optB86b-vdW predicts that a slab cut parallel to the (111) plane of ordered W0.5Mo0.5 (about 7 Å thick, with Ru for the outermost W) has a work function of 4.67 eV.
r2SCAN+SOC predicts that the (110) surface of YScCu2 (P4/mmm) (7.0 Å film) has a work function of 3.30 eV.
PBEsol gives a slab cut parallel to the (110) plane of BaCaZn (about 11 Å thick) a work function of 2.64 eV.
r2SCAN gives the (010) facet of PdGaF6 (P-1) (11.2 Å film) a work function of 9.11 eV.
HSE06 predicts that the (110) surface of HfNbIn (I4mm) (7.5 Å film) has a work function of 4.44 eV.
r2SCAN gives the (110) facet of AgZn4 (I4/m) (4.3 Å film) a work function of 4.25 eV.
PBEsol gives a slab cut parallel to the (11-20) plane of TiAgIn (about 9 Å thick, with Hg for the outermost Ag) a work function of 4.41 eV.
v2-sregTM gives a (100) film of YPd2Si2 (about 8 Å thick, with Pt for the outermost Pd) a work function of 4.36 eV.
r2SCAN gives the (110) facet of CaRhN (P4/mmm) (10.1 Å film) a work function of 3.46 eV.
HSE06 predicts that a slab cut parallel to the (110) plane of PtCuAl (about 8 Å thick, with Co for the outermost Cu) (remark: doubtful) has a work function of 4.37 eV.
vdW-DF3-opt1 predicts that the (110) surface of Ti8Nb (I4/mmm) (12.3 Å film) has a work function of 4.32 eV.
SOGGA gives the (101) surface of Hf4NiAl (P4/mcc) (8.1 Å film) a work function of 3.75 eV.